DFT results

* bcc Mo(110)/Mo(110) interface with 3.6 × 10¹⁴ Si atoms/cm² between the two sides, listed from the bottom up, close-packed rows parallel: LAK + Landauer transport (remark: the same calculation in r2SCAN missed its lab check on sharp joins of pure metals; an idealized interface) areal resistance 0.593 fΩ m², mean electron reflectivity 39.8 %, conductance per area from the Landauer formula 0.6717 ×10¹⁵ S/m²
* Σ83 (119)[1-10] symmetric tilt grain boundary in rock-salt HfN: PBEsol + Landauer transport (remark: the same calculation in r2SCAN missed its lab check on pure metals' clean boundaries; may depend on the cell's size) areal resistance 1.60 fΩ m², mean electron reflectivity 63.4 %, conductance per area from the Landauer formula 0.3958 ×10¹⁵ S/m²
* 66-degree asymmetric boundary joining the (3 $\bar{2}$ 5) and ($\bar{4}$ $\bar{1}$ 5) faces of two MnP-type NiSi grains: LAK + Landauer transport (remark: the same calculation in r2SCAN missed its lab check on pure metals' clean boundaries; a lower structure may exist; may depend on the cell's size) areal resistance 1.99 fΩ m², average probability that an electron coming from the (3 $\bar{2}$ 5) grain is reflected 54.0 %, average probability that an electron coming from the ($\bar{4}$ $\bar{1}$ 5) grain is reflected 55.0 %, conductance per area from the Landauer formula 0.2738 ×10¹⁵ S/m²
* the fcc Ir(111) / 4 atomic planes of bcc W(110) / fcc Ir(111) junction, listed from the bottom up, matched at 15:14:15 surface cells, strained by up to 1.8%, each crystal's close-packed rows turned from the last one's by 11° then 11°, the two leads aligned: PBEsol + Landauer transport (remark: the same calculation in r2SCAN missed its lab check on sharp joins of pure metals; an idealized interface) areal resistance 1.95 fΩ m², mean electron reflectivity 78.8 %, conductance per area from the Landauer formula 0.4036 ×10¹⁵ S/m²
* Σ9 (114)[1-10] symmetric tilt grain boundary in rock-salt ZrN: PBEsol + Landauer transport (remark: the same calculation in r2SCAN missed its lab check on pure metals' clean boundaries; its magnetic state is unsure) areal resistance 2.54 fΩ m², mean electron reflectivity 73.5 %, conductance per area from the Landauer formula 0.2894 ×10¹⁵ S/m²
* Σ13 (31-40) twin boundary in WC-type WC: r²SCAN + Landauer transport (remark: this method missed its lab check on pure metals' clean boundaries) areal resistance 20.3 fΩ m², mean electron reflectivity 84.5 %, conductance per area from the Landauer formula 0.04164 ×10¹⁵ S/m²
* the asymmetric 43.1° grain boundary (3 -15 5)/(13 -9 3) (Σ37) in CsCl-type NiAl: LAK + Landauer transport (remark: the same calculation in r2SCAN missed its lab check on pure metals' clean boundaries) areal resistance 0.991 fΩ m², average probability that an electron coming from the (3 $\bar{1}$5 5) grain is reflected 49.6 %, average probability that an electron coming from the (13 $\bar{9}$ 3) grain is reflected 51.1 %, conductance per area from the Landauer formula 0.5079 ×10¹⁵ S/m²
* fcc gold (332) grain boundary (Σ11, symmetric tilt about [1$\bar{1}$0]): PBEsol + spin-orbit coupling + Landauer transport (remark: the same calculation in r2SCAN missed its lab check) areal resistance 0.287 fΩ m², mean electron reflectivity 19.6 %, conductance per area from the Landauer formula 0.6848 ×10¹⁵ S/m²
* Σ59 (7-13)[11-2] symmetric tilt grain boundary in rock-salt TiC: LAK + Landauer transport (remark: the same calculation in r2SCAN missed its lab check on pure metals' clean boundaries) areal resistance 25.2 fΩ m², mean electron reflectivity 89.1 %, conductance per area from the Landauer formula 0.03529 ×10¹⁵ S/m²
* interface of fcc Cu(111) with overlying CsCl-type OsSi(110), listed from the bottom up, matched at 18:8 surface cells, strained by up to 1.5%, close-packed rows parallel: PBEsol + spin-orbit coupling + Landauer transport (remark: the same calculation in r2SCAN missed its lab check on sharp joins of pure metals; an idealized interface) areal resistance 6.49 fΩ m², mean electron reflection probability for incidence from the lower Cu 89.4 %, mean backscattering probability for electrons from the upper OsSi 64.5 %, conductance per area from the Landauer formula 0.1185 ×10¹⁵ S/m²
* the fcc Al(111) / CsCl-type RhAl(110) junction, listed from the bottom up, matched at 13:7 surface cells, strained by up to 1.3%, close-packed rows parallel: r²SCAN + Landauer transport (remark: this method missed its lab check on sharp joins of pure metals; an idealized interface) areal resistance 1.97 fΩ m², mean electron reflection probability for incidence from the lower Al 80.0 %, mean backscattering probability for electrons from the upper RhAl 30.5 %, conductance per area from the Landauer formula 0.2805 ×10¹⁵ S/m²
* fcc Cu(111) / D022 Al3Ta(112) junction, listed from the bottom up, matched at 15:3 surface cells, strained by up to 2.4%, each crystal's close-packed rows turned from the last one's by 11°: PBEsol + Landauer transport (remark: the same calculation in r2SCAN missed its lab check on sharp joins of pure metals; an idealized interface; sensitive to the cell, as the crystal has few channels) areal resistance 5.88 fΩ m², mean electron reflection probability for incidence from the lower Cu 90.8 %, mean backscattering probability for electrons from the upper Al$_3$Ta 29.5 %, conductance per area from the Landauer formula 0.1023 ×10¹⁵ S/m²
* bcc Ta(110) / L12 Al3Sc(111) junction, listed from the bottom up, matched at 23:6 surface cells, strained by up to 1.9%, each crystal's close-packed rows turned from the last one's by 9°: r²SCAN + Landauer transport (remark: this method missed its lab check on sharp joins of pure metals; an idealized interface) areal resistance 1.44 fΩ m², mean electron reflection probability for incidence from the lower Ta 77.8 %, mean backscattering probability for electrons from the upper Al$_3$Sc 30.5 %, conductance per area from the Landauer formula 0.3775 ×10¹⁵ S/m²
* Σ15 (5-12)[11-2] symmetric tilt grain boundary in bcc W: PBEsol + spin-orbit coupling + Landauer transport (remark: the same calculation in r2SCAN missed its lab check) areal resistance 1.48 fΩ m², mean electron reflectivity 54.2 %, conductance per area from the Landauer formula 0.3659 ×10¹⁵ S/m²
* Σ29 (520)[001] symmetric tilt grain boundary in fluorite CoSi2: LDA + Landauer transport (remark: the same calculation in r2SCAN missed its lab check on pure metals' clean boundaries; its magnetic state is unsure) areal resistance 2.01 fΩ m², mean electron reflectivity 62.0 %, conductance per area from the Landauer formula 0.3081 ×10¹⁵ S/m²
* (102)[010] symmetric tilt grain boundary in C11b MoSi$_2$: LAK + Landauer transport (remark: the same calculation in r2SCAN missed its lab check on pure metals' clean boundaries; a lower structure may exist; sensitive to the cell, as the crystal has few channels) areal resistance 14.9 fΩ m², mean electron reflectivity 64.2 %, conductance per area from the Landauer formula 0.04296 ×10¹⁵ S/m²
* Mo/TiN/Mo via interface, bcc Mo(110) on both sides, with 7 atomic planes of Ti-terminated rock-salt TiN(111), listed from the bottom up, matched at 10:9:10 surface cells, strained by up to 0.9%, close-packed rows parallel: LAK + Landauer transport (remark: the same calculation in r2SCAN missed its lab check on sharp joins of pure metals; an idealized interface) areal resistance 2.34 fΩ m², mean electron reflectivity 72.1 %, conductance per area from the Landauer formula 0.3078 ×10¹⁵ S/m²
* antiphase boundary on (0 0 1) with displacement vector 1/2[1 0 0] in fluorite AuAl2: PBEsol + spin-orbit coupling + Landauer transport (remark: the same calculation in r2SCAN missed its lab check on pure metals' clean boundaries) areal resistance 0.646 fΩ m², mean electron reflectivity 29.7 %, conductance per area from the Landauer formula 0.4598 ×10¹⁵ S/m²
* BCC W(110) to CsCl-type IrAl(110) contact, listed from the bottom up, matched at 4:2 surface cells, strained by up to 2.9%, close-packed rows parallel: PBEsol + Landauer transport (remark: the same calculation in r2SCAN missed its lab check on sharp joins of pure metals; an idealized interface) areal resistance 8.62 fΩ m², mean electron reflection probability for incidence from the lower W 90.4 %, mean backscattering probability for electrons from the upper IrAl 71.4 %, conductance per area from the Landauer formula 0.09386 ×10¹⁵ S/m²
* (530) symmetrical tilt boundary (Σ = 17, [001] axis) in f.c.c. Ir: PBEsol + Landauer transport (remark: the same calculation in r2SCAN missed its lab check) areal resistance 0.516 fΩ m², mean electron reflectivity 51.5 %, conductance per area from the Landauer formula 0.9986 ×10¹⁵ S/m²
* Σ19 (532)[-111] symmetric tilt grain boundary in fcc Al: r²SCAN + Landauer transport (remark: this method missed its lab check) areal resistance 0.351 fΩ m², mean electron reflectivity 33.1 %, conductance per area from the Landauer formula 0.9420 ×10¹⁵ S/m²
* Σ5 (310)[001] symmetric tilt grain boundary in rock-salt TaC: LAK + Landauer transport (remark: the same calculation in r2SCAN missed its lab check on pure metals' clean boundaries) areal resistance 3.67 fΩ m², mean electron reflectivity 78.9 %, conductance per area from the Landauer formula 0.2149 ×10¹⁵ S/m²
* the asymmetric 61° grain boundary (2 4 -3)/(-1 -5 3) in C54 TiSi2, with a the shortest axis and c the longest: LAK + Landauer transport (remark: the same calculation in r2SCAN missed its lab check on pure metals' clean boundaries) areal resistance 2.09 fΩ m², average probability that an electron coming from the (2 4 $\bar{3}$) grain is reflected 57.2 %, average probability that an electron coming from the ($\bar{1}$ $\bar{5}$ 3) grain is reflected 56.5 %, conductance per area from the Landauer formula 0.2716 ×10¹⁵ S/m²
* interface of fcc Al(111) with overlying CsCl-type NiAl(110), listed from the bottom up, matched at 10:6 surface cells, strained by up to 0.7%, each crystal's close-packed rows turned from the last one's by 19°: r²SCAN + Landauer transport (remark: this method missed its lab check on sharp joins of pure metals; an idealized interface) areal resistance 0.606 fΩ m², mean electron reflection probability for incidence from the lower Al 50.4 %, mean backscattering probability for electrons from the upper NiAl 33.4 %, conductance per area from the Landauer formula 0.6915 ×10¹⁵ S/m²
* the (11-25)[1-100] symmetric tilt grain boundary in hcp Os: PBEsol + Landauer transport (remark: the same calculation in r2SCAN missed its lab check) areal resistance 0.869 fΩ m², mean electron reflectivity 56.4 %, conductance per area from the Landauer formula 0.6493 ×10¹⁵ S/m²
* the C54 TiSi2(001) / 4 atomic planes of Mo2N (fcc metal with ordered N in half of its octahedral holes)(001) / C54 TiSi2(001) junction, listed from the bottom up, matched at 7:8:7 surface cells, strained by up to 2%, each crystal's close-packed rows turned from the last one's by 14° then 14°, with a the shortest axis and c the longest: LAK + Landauer transport (remark: the same calculation in r2SCAN missed its lab check on sharp joins of pure metals; an idealized interface) areal resistance 4.26 fΩ m², mean electron reflectivity 69.4 %, conductance per area from the Landauer formula 0.1632 ×10¹⁵ S/m²
* interface of fcc Al(111) with overlying MnP-type NiSi(010), listed from the bottom up, matched at 4:1 surface cells, strained by up to 2.2%, each crystal's close-packed rows turned from the last one's by 14°: LAK + Landauer transport (remark: the same calculation in r2SCAN missed its lab check on sharp joins of pure metals; an idealized interface) areal resistance 1.13 fΩ m², mean electron reflection probability for incidence from the lower Al 69.3 %, mean backscattering probability for electrons from the upper NiSi 24.6 %, conductance per area from the Landauer formula 0.4144 ×10¹⁵ S/m²
* the asymmetric 43.2° grain boundary (5 -8 4)/(-10 -2 1) (Σ35) in CsCl-type RhAl: PBEsol + Landauer transport (remark: the same calculation in r2SCAN missed its lab check on pure metals' clean boundaries) areal resistance 3.19 fΩ m², average probability that an electron coming from the (5 $\bar{8}$ 4) grain is reflected 57.5 %, average probability that an electron coming from the ($\bar{1}$0 $\bar{2}$ 1) grain is reflected 60.8 %, conductance per area from the Landauer formula 0.1851 ×10¹⁵ S/m²
* the bcc W(110) / 7 N atoms per nm² / fcc Cu(111) junction, listed from the bottom up, matched at 14:18 surface cells, strained by up to 1.3%, each crystal's close-packed rows turned from the last one's by 6°: PBEsol + Landauer transport (remark: the same calculation in r2SCAN missed its lab check on sharp joins of pure metals; an idealized interface; a lower structure may exist) areal resistance 1.59 fΩ m², mean electron reflection probability for incidence from the lower W 56.6 %, mean electron reflectivity seen from the upper Cu 65.6 %, conductance per area from the Landauer formula 0.3837 ×10¹⁵ S/m²
* antiphase boundary on (0 1 1) with displacement vector 1/2[1 0 0] in fluorite PtAl2: r²SCAN + Landauer transport (remark: this method missed its lab check on pure metals' clean boundaries) areal resistance 0.872 fΩ m², mean electron reflectivity 43.9 %, conductance per area from the Landauer formula 0.5036 ×10¹⁵ S/m²
* asymmetric 33.6° grain boundary (-2 -13 5)/(-3 -3 2) (Σ33) in fcc Cu: LAK + Landauer transport (remark: the same calculation in r2SCAN missed its lab check) areal resistance 0.212 fΩ m², average probability that an electron coming from the ($\bar{2}$ $\bar{1}$3 5) grain is reflected 20.3 %, average probability that an electron coming from the ($\bar{3}$ $\bar{3}$ 2) grain is reflected 18.3 %, conductance per area from the Landauer formula 0.9104 ×10¹⁵ S/m²
* Σ3 [1$\bar{1}$0] (11$\bar{1}$)/($\bar{1}$$\bar{1}$5) asymmetrical tilt grain boundary in bcc tantalum: PBEsol + Landauer transport (remark: the same calculation in r2SCAN missed its lab check) areal resistance 0.461 fΩ m², average probability that an electron coming from the (11$\bar{1}$) grain is reflected 44.4 %, average probability that an electron coming from the ($\bar{1}$$\bar{1}$5) grain is reflected 45.9 %, conductance per area from the Landauer formula 0.9797 ×10¹⁵ S/m²